Calculations on a freestanding sheet of monoclinic IrPt2S6 (space group C2/m) (1 layer) with r2SCAN+SOC (remark: doubtful: it includes the strain energy of another functional's geometry) yield an E_f of -0.41 eV/atom.

With HSE12, we obtain for P substituting for As (site 2 of 3) in Sr2MgCu3As4 (space group P-4m2) (1 in 16) a near-Fermi-level density of states (DOS, window half-width ≈ 0.4 eV) of 0.086 states/eV per atom.

Calculations on the monoclinic CuIrS2 (110) surface (space group P21/m) (12.2 Å film) with PBEsol yield a surface energy per unit area of 1.06 J/m².

With HSE06, we obtain for Ba substituting for K (site 3 of 3) in K2SO3 (space group P-3m1) (1 in 12) (remark: doubtful: the cell's symmetry or starting geometry may have kept it from a lower structure) a theoretical largest gap near EF of 5.211 eV and a theoretical ε(lowest unoccupied) − ε(highest occupied) of 0.000 eV.

Calculations on orthorhombic Ta2W2MoSi10 (space group Fmm2) with HSE06 yield a near-Fermi-level density of states (DOS, window half-width ≈ 0.4 eV) of 0.174 states/eV per atom.

With AM05, we obtain for trigonal HfNb2Ir9 (space group P-3m1) a theoretical bandgap energy of 0.00 eV.

With r2SCAN, we obtain for W substituting for Mo (3-fold site) in HfMoCN (space group P31m) (1 in 9) a near-Fermi-level density of states (DOS, window half-width ≈ 0.4 eV) of 0.403 states/eV per atom.

Calculations on a neutral Ni vacancy defect (site 3 of 4) in tetragonal Ni9ZnGa2 (space group P4/mmm) (48-atom cell) with PBEsol yield a near-Fermi-level density of states (DOS, window half-width ≈ 0.4 eV) of 1.126 states/eV per atom, a spin polarization near the Fermi level of -27.81 %, a total spin magnetic moment of the cell of 9.97 μB and a maximum site-projected spin moment of 0.411 μB.